Calculated properties

Formula & Case & Theory & Remark & ΔEB(O 1s, initial state) with respect to the pristine-film O average [eV] & O 1s binding energy shift in the initial-state approximation, relative to the same atom without the defect [eV] \\
\hline
amorphous InGaZnO4 (cooled at 270 K/ps) & O atom (bonded to 1 In, 1 Ga and 1 Zn; 3.90 Å from the defect) at interstitial H (charge -1; as a hydroxyl; nearest metals Zn at 2.6 Å, In at 2.6 Å, In at 2.7 Å, Ga at 3.0 Å and In at 3.4 Å) & r2SCAN & not checked against measurements; a learned potential made the glass; metals trap two of the electrons, and in HSE06 such forms are almost never as stable as charge +1; without the cell's charged background, about 0.2 eV higher per unit of positive charge; with the core hole its sign may differ & -0.18 & 0.19 \\